| Compound | Symmetry | Case | measured | Theory | Result |
|---|---|---|---|---|---|
| YTaO4 (yttrium orthotantalate) | P2_1 | - | YTaO4 (phase not stated): optical gap 5.1 eV (undoped, absorption and luminescence spectra) | PBE0@PBE | calculated largest eigenvalue gap in the neighborhood of the Fermi level 5.759 eV; calculated ε(lowest unoccupied) − ε(highest occupied) 5.759 eV |
| cubic strontium titanium oxide | - | - | band gap 3.2 eV (bulk) | PBEsol0 | calculated largest eigenvalue gap in the neighborhood of the Fermi level 3.953 eV; calculated ε(lowest unoccupied) − ε(highest occupied) 3.953 eV |
| Nb4CoSi (101) surface | P4/mcc | d_slab = 5.8 Å | - | DFT (r2SCAN) | work function φ 4.01 eV |
| NiSi2 | Fm-3m | - | formation enthalpy -94.2 kJ/mol (298 K) | DFT (PBE) | formation energy per atom -0.35 eV atom⁻¹ |